When the reaction AsH2* → AsH* + H* (decomposition of an adsorbed fragment; the group's H moves to a surface Ge atom that is two bonds from its site, and its As atom bonds to a surface Ge atom that is two bonds from its site) at the two atoms of one dimer (Ge-AsH2 and Ge-H) on otherwise clean 1 ML Ge/Si(001)-(2×1) (2.36 nm² supercell) is calculated with RPBE//r2SCAN+rVV10 (remark: not checked against measurements; a bare dimer is flat rather than buckled in some state; a state with two lone dangling bonds may have a lower, spin-polarized form), the reaction energy is 0.38 eV.

We ran r2SCAN+rVV10//rev-vdW-DF2 on the reaction CH3CHNCH3* → CH3CNCH3* + H* on Ni/Si-terminated NiSi(010) (axes b < a < c) (remark: not checked against measurements) and found that its reaction energy (each species adsorbed separately) is -0.03 eV.

When the reaction O-Hf(NMe2)3* + H2O → O-Hf(NMe2)2(OH)* + HNMe2 (co-reactant's ligand exchange; following O-H* + Hf(NMe2)4 → O-Hf(NMe2)3* + HNMe2; the grafted Hf is bonded to one O and one OH of the surface) on amorphous Ta2O5 with 4.7 OH per nm² (1.27 nm² cell) is calculated with ωB97M-V//r2SCAN+rVV10 (remark: not checked against measurements; one patch of a glass that a learned potential made; other bonds change too; the starting surface has a lower form), the reaction energy (from the separated reactants to the separated products) is -1.29 eV, the reaction energy (from the separated reactants to the adsorbed products, before desorption) is -1.81 eV and the desorption energy of the gaseous product is 0.52 eV.

When the reaction Ru(CH2CHCHCH2)(PhEt)* → Ru(PhEt)* + CH2CHCHCH2* on Ru(0001) (PhEt: ethylbenzene) is calculated with RPBE//rev-vdW-DF2 (remark: this method puts whole depositions too far uphill; a bond is so stretched that an adsorbate may be little more than its pieces), the reaction energy (each species adsorbed separately) is -0.97 eV.

When the reaction Al(CH3)2Cl2* → Al(CH3)2Cl* + Cl* on Al/Cu-terminated θ-CuAl2(101) is calculated with optB88-vdW//rev-vdW-DF2 (remark: this method puts whole depositions too far uphill), the reaction energy (each species adsorbed separately) is -0.31 eV.

We ran optB88-vdW//rev-vdW-DF2 on N2H4(ads) → NH2NH(ads) + H(ads) on Ir(111) at a CH2CHCH2 precoverage of 2.9 nm⁻² (1.03 nm² of surface per periodic cell) (remark: not checked against measurements; the layer rearranges into a higher form than its reference, and a lower one may exist) and found that its reaction energy (each species adsorbed separately) is -0.27 eV.

We ran r2SCAN on r2SCAN+rVV10 geometries on the reaction Si-O + HCl → Si-Cl + H-O of one molecule with one Si-O bond in bond-switching model of amorphous SiO2 at normal density (averaged over 3 representative bonds) (remark: the same calculation in r2SCAN+rVV10 missed its lab check on reaction energies; the glass is a bond-switching model; at some sites the attacked bond doesn't fully break) and found that its reaction energy (from the free gas and the empty glass, negative if favourable) is 1.44 eV.

When the etch step (*Si)2SiBr2 + HBr(g) → (*Si)SiBr3 + *SiH (HBr breaking the Si-Si back bond; once the site has reacted with 1 Br2) on mono-Br-terminated Si(100)-(2×1) (one Br bonded to each dimer atom) (1.18 nm² supercell) is calculated with HSE06-D3(BJ)//r2SCAN+rVV10 (remark: not checked against measurements; includes the strain of a crowded layer; one ligand starts as a bridge to another atom; other bonds change too), the reaction energy (from the separated reactants to the product) is 0.30 eV and the reaction energy (from the separated reactants to the product, at the best site found) is -0.48 eV.

When the reaction H* + H* → H2(g) (recombinative desorption) at two bonded surface atoms (Ga-H and P-H) on otherwise uncovered (110) surface of GaAs (1.35 nm² supercell) is calculated with RPBE//r2SCAN+rVV10 (remark: not checked against measurements), the reaction energy (to the separated products) is 0.18 eV, the reaction energy (to the adsorbed products, before desorption) is 0.25 eV and the desorption energy of the gaseous product is -0.07 eV.

When the reaction Al(N(CH3)2)3I* → Al(N(CH3)2)2I* + N(CH3)2* on Al/Cu-terminated η2-CuAl(001) (axes b < c < a) is calculated with rev-vdW-DF2 (remark: this method puts whole depositions too far uphill), the reaction energy (each species adsorbed separately) is -0.32 eV.

We ran rev-vdW-DF2 on AlH(N(CH3)2)* → Al(N(CH3)2)* + H* on the Al/Ru-terminated RuAl(110) surface (remark: this method puts whole depositions too far uphill) and found that its reaction energy (each species adsorbed separately) is 0.11 eV.

We ran optB88-vdW//rev-vdW-DF2 on dissociation of adsorbed cyclo[CCHCH(O)CHCH] into cyclo[CCHCHCHCH]* and O* on Pt(111) (remark: not checked against measurements) and found that its reaction energy (each species adsorbed separately) is -0.08 eV.

When the surface reaction Mo(N(CH3)2)4(NH3)* → Mo(N(CH3)2)4* + NH3* on β-Mo2N(001) with mixed Mo/N termination is calculated with optB88-vdW//rev-vdW-DF2 (remark: this method puts whole depositions too far uphill; the program warned about an electronic state), the reaction energy (each species adsorbed separately) is -0.95 eV.

When the reaction HfH(cyclo[CCHCHCHCH])(NH)* → Hf(cyclo[CCHCHCHCH])(NH)* + H* on Hf/N-terminated HfN(100) is calculated with optB88-vdW//rev-vdW-DF2 (remark: this method puts whole depositions too far uphill), the reaction energy (each species adsorbed separately) is 0.86 eV.

When the reaction Ga-O + CH3OH → Ga-OCH3 + H-O of one molecule with one Ga-O bond in a-InGaZnO4 (minimum over the sampled bonds of this type) is calculated with r2SCAN on r2SCAN+rVV10 geometries (remark: the same calculation in r2SCAN+rVV10 missed its lab check on reaction energies; a learned potential made the glass; the search is unsure in glasses with a metal), the reaction energy (from the free gas and the empty glass, negative if favourable) is 0.49 eV.

We ran r2SCAN+rVV10 on the reaction Si-C + CH3OH → Si-OCH3 + H-C of one molecule with one Si-C bond in non-crystalline SiBCN with 8 atom % H (represented by Si28B24N54C8H10) (one bond chosen as representative, 1.9 Å long, coordination 3 N + 1 C at the attacked Si and 2 B + 2 Si at the leaving C, angles to the bond at that C 99°, 107°, 119°) (remark: this method missed its lab check on reaction energies; the glass is a bond-switching model; this glass's gap and easiest reactions may be those of defects) and found that its reaction energy (from the free gas and the empty glass, negative if favourable) is 4.07 eV.

When the reaction SiHI2* → SiI2* + H* on Si-terminated HfSi(210) (axes b < c < a) is calculated with rev-vdW-DF2 (remark: not checked against measurements; an adsorbate has partly split), the reaction energy (each species adsorbed separately) is 0.10 eV.

When the reaction Ru(Me-amd)2(CO)2* + H* → Ru(Me-amd)(CO)2* + HMe-amd* on Ru/Si-terminated CsCl-type RuSi(110) (HMe-amd: N,N'-dimethylacetamidine, Me-amd: N,N'-dimethylacetamidinate) is calculated with RPBE//rev-vdW-DF2 (remark: this method puts whole depositions too far uphill), the reaction energy (each species adsorbed separately) is -2.22 eV.

We ran PBE0-D3(BJ) on r2SCAN+rVV10 geometries on the reaction In-O + H2 → In-H + H-O of one molecule with one In-O bond in amorphous In2O3 (at one 2.05 Å bond picked for a low product, with the attacked In bonded to 5 O, and the leaving O to 3 In at angles of 100° and 141° to the bond) (remark: the same calculation in r2SCAN+rVV10 missed its lab check on reaction energies; a learned potential made the glass; other bonds change too; the search is unsure in glasses with a metal; reducing the cations instead may be far more favourable; the attacked bond doesn't fully break) and found that its reaction energy (from the free gas and the empty glass, negative if favourable) is -0.59 eV.

When the reaction Rh(acac)2* → Rh(acac)* + acac* on Rh(100) (acac: acetylacetonate) is calculated with r2SCAN+rVV10//rev-vdW-DF2 (remark: this method puts whole depositions too far uphill), the reaction energy (each species adsorbed separately) is -0.10 eV.

We ran PBE0-D3(BJ) on r2SCAN+rVV10 geometries on the reaction Hf-O + HBr → Hf-Br + H-O of one molecule with one Hf-O bond in a-Hf2Si2O5N2 (at one 2.24 Å Hf–O bond chosen for a low-energy product, with the attacked Hf bonded to 6 O and the leaving O bonded to 1 Si and 2 Hf at 98° and 142° to the bond) (remark: the same calculation in r2SCAN+rVV10 missed its lab check on reaction energies; a learned potential made the glass; other bonds change too; the search is unsure in glasses with a metal; the molecule splits at another bond first) and found that its reaction energy (from the free gas and the empty glass, negative if favourable) is -1.47 eV.

We ran rev-vdW-DF2 on the reaction SiCl* → Cl* + Si* on Si-terminated NiSi2(111) precovered with 15.6 Si per nm² (1.15 nm² cell) (remark: not checked against measurements; the surface itself rearranges) and found that its reaction energy (each species adsorbed separately) is 0.15 eV.

We ran rev-vdW-DF2 on the reaction HCHO* → HCO* + H* on Si-terminated Mo5Si3(110) (remark: not checked against measurements) and found that its reaction energy (each species adsorbed separately) is 0.27 eV.

We ran HSE06-D3(BJ)//r2SCAN+rVV10 on the etch step (*N)Si(OH)3 + H2O(g) + NH3(g) → *NH + NH3(g) + Si(OH)4(g) (H2O breaking the last Si-N back bond, with NH3 as the proton's relay; once the site has reacted with 2 H2O) on beta-Si3N4 (0001) surface bearing 6.0 NH2 and 6.0 NH per nm² (1.50 nm² supercell) (remark: not checked against measurements) and found that its reaction energy (from the separated reactants to the separated products) is 0.00 eV.